Simulation summary

## Al12Ni3CuNb8 in #166
HSE06 results
remark: doubtful: it includes the strain energy of another functional's geometry
energy of mixing from Nb2CuAl3 and Nb2NiAl3 in the R-3m structure: -0.032 meV/atom

## Al12NiCu3Nb8 in #166
HSE06 results
remark: doubtful: it includes the strain energy of another functional's geometry
energy of mixing from Nb2CuAl3 and Nb2NiAl3 in the R-3m structure: 0.141 meV/atom